* MnInSi in Pmmm: DFT (PBEsol) mean atomic volume 16.6 A^3/atom
* YPdAuAg in I-4m2: r²SCAN+SOC mean atomic volume 18.7 A^3/atom
* PdCoO$_2$ delafossite: WC mean atomic volume 10.2 A^3/atom
* CuZn3Te4 in P-43m: DFT (PBEsol) mean atomic volume 26.8 A^3/atom
* CuIn$_2$AsSe$_2$ in I-4m2, tetragonal, +1.5% (001) biaxial strain: BEEF-vdW mean atomic volume 27.8 A^3/atom
* Cd3MgSSe3 in Pm: PET-OMat-S (machine-learned potential) mean atomic volume 28.1 A^3/atom
* Mn2CoZn in P4mm, -1.5% biaxial strain in the (100) plane: r2SCAN meta-GGA mean atomic volume 13.3 A^3/atom
* HfS2 in R-3m: r²SCAN+D3(BJ) mean atomic volume 22.7 A^3/atom